At the r2SCAN+U level, AgCuCo₂F₈ (Cmmm, #65) shows a log-log slope of magnetic moment versus volume of 0.11 and an incompressibility K of 105 GPa.